Simulation summary

According to r²SCAN, MnPt4 in Cmmm has a B0 of 235 GPa.
At the r²SCAN level, NdYb2Ag2 in P4/mbm shows a cell volume per atom of 27.3 Å3/atom.
According to r²SCAN, TaPt(001) in P4/nmm has a specific surface energy of 2.23 J/m2.
According to HSE06, ZnTiN2 in P2_1 has a calculated Eg of 2.87 eV.
At the HSE06 level, MgGaAlTe2Se2 in C2 shows a calculated minimum direct energy gap of 2.71 eV and a calculated band gap with SOC of 2.47 eV.
According to HSEsol, Cs16Ag7Bi8RhBr48 in I4/m has a calculated band gap with SOC of 1.46 eV, a mass per unit volume of 5.06 g/cm^3 and a formation energy ΔEcp relative to the most competing phases of 14 meV/atom.
According to r²SCAN, Sr2LaV2O7 in P2_1/m has a calculated Eg of 0.00 eV.
According to r²SCAN, Sc5Hf3Hg3B12Bi in P3m1 has a magnetic moment per atom of 0.00 μB per atom.
At the r²SCAN level, MoSi2-type Au2Al in I4/mmm shows an enthalpy of formation of -0.31 eV atom⁻¹. When Au2Al (γ) is measured, the formation enthalpy is -104.7 kJ/mol, or -0.3617 eV/atom.
According to r²SCAN, Ba2La5As3S4 in R-3m has a mass per unit volume of 5.35 g/cm^3, a formation energy ΔEcp relative to the most competing phases of 9 meV/atom, an energy of cohesion of 5.34 eV atom⁻¹ and an electronic density of states at the Fermi level N(EF) of 0.28 per eV per atom.
According to HSE06, Be3TaN3 in P-6m2 has a calculated Eg of 2.06 eV.
At the r²SCAN level, La2Rh in Pnma shows a mass per unit volume of 7.41 g/cm^3, a formation energy ΔEcp relative to the most competing phases of 4 meV/atom, an energy of cohesion of 5.05 eV atom⁻¹ and an electronic density of states at the Fermi level N(EF) of 0.80 per eV per atom.
At the r2SCAN+U level, CaCuMnO4 in Pmc2_1 shows a mass per unit volume of 5.15 g/cm^3 and a formation energy ΔEcp relative to the most competing phases of 73 meV/atom.
According to r²SCAN, LaTmO2Te in I4mm has a formation energy ΔEcp relative to the most competing phases of 39 meV/atom.
At the r²SCAN level, CsCl-type CuBe shows an enthalpy of formation of -0.11 eV atom⁻¹.
According to r²SCAN, Zr3Ru2OsB3 in Pmma has an enthalpy of formation of -0.74 eV atom⁻¹.